Calculated properties

We ran DFT-PBEsol on a (11-20)-oriented HfVN2 surface (P-6m2, no. 187) (5.9 Å thin film) and found that its average nearest-neighbor distance is 1.988 angstrom, its extent of the slab's atomic coordinates along the surface normal is 4.539 angstrom and its minimum atomic pair distance r_min is 1.883 angstrom.
When a (010)-oriented FePdNi surface (Imm2, no. 44) (8.8 Å thin film) is calculated with DFT-PBEsol, the average nearest-neighbor distance is 2.484 angstrom, the extent of the slab's atomic coordinates along the surface normal is 7.092 angstrom and the minimum atomic pair distance r_min is 2.425 angstrom.
We ran DFT-PBEsol on the (11-20) surface of Si2CGe (P3m1) (6.8 Å film) and found that its average nearest-neighbor distance is 1.990 angstrom, its extent of the slab's atomic coordinates along the surface normal is 6.761 angstrom and its minimum atomic pair distance r_min is 1.821 angstrom.
When a (100)-oriented Ga5P4As surface (Imm2, no. 44) (5.9 Å thin film) is calculated with DFT-PBE, the average nearest-neighbor distance is 2.374 angstrom, the extent of the slab's atomic coordinates along the surface normal is 4.548 angstrom and the minimum atomic pair distance r_min is 2.346 angstrom.